Simulation summary

DFT-r2SCAN run on amorphous In-Ga-Zn oxide (In:Ga:Zn = 1:3:2), Ga atom (bonded to 6 O at 1.91 to 2.34 Å), defect-free, quenched sample 1 (remark: such values missed their lab check; a learned potential made the glass) finished: ⁷¹Ga quadrupolar coupling constant C_Q = 19.6 MHz, EFG asymmetry parameter η = 0.39
HSE06 on r2SCAN geometries run on a-InGaZnO4 (cooling rate 270 K/ps), Ga atom (bonded to 5 O; 3.70 Å from the defect) at an O vacancy (charge 0; the missing O was bonded to 1 In and 3 Zn; nearest metals In at 1.4 Å, Zn at 1.7 Å, Zn at 2.1 Å, Zn at 2.4 Å and Ga at 3.7 Å) (remark: such values missed their lab check; a learned potential made the glass) finished: ⁷¹Ga quadrupolar coupling constant C_Q = -21.3 MHz
DFT-r2SCAN run on amorphous InGaZnO_x (In/Ga/Zn molar ratio 3/1/2), Ga atom (bonded to 4 O; 3.76 Å from the defect) at an O vacancy (charge 0; the missing O was bonded to 2 In and 1 Ga; nearest metals Ga at 1.5 Å, In at 1.8 Å, In at 2.5 Å, Ga at 3.4 Å and Zn at 3.5 Å) (remark: such values missed their lab check; a learned potential made the glass) finished: ⁷¹Ga quadrupolar coupling constant C_Q = -8.9 MHz, EFG asymmetry parameter η = 0.70
DFT-r2SCAN run on amorphous InGaZnO_x (In/Ga/Zn molar ratio 1/4/1), Ga atom (bonded to 4 O at 1.80 to 1.94 Å), pristine, quenched model 1 (remark: such values missed their lab check; a learned potential made the glass) finished: ⁷¹Ga quadrupolar coupling constant C_Q = 18.0 MHz, EFG asymmetry parameter η = 0.74
LAK on r2SCAN geometries run on amorphous Ga2O3, Ga atom (bonded to 5 O at 1.88 to 2.06 Å), defect-free, quenched sample 4 (remark: such values missed their lab check; a learned potential made the glass) finished: ⁷¹Ga quadrupolar coupling constant C_Q = 17.2 MHz
HSE06 on r2SCAN geometries run on amorphous In-Ga oxide (In:Ga = 1:1), Ga atom (bonded to 4 O at 1.78 to 1.92 Å), defect-free, quenched sample 1 (remark: such values missed their lab check; a learned potential made the glass) finished: ⁷¹Ga quadrupolar coupling constant C_Q = -25.3 MHz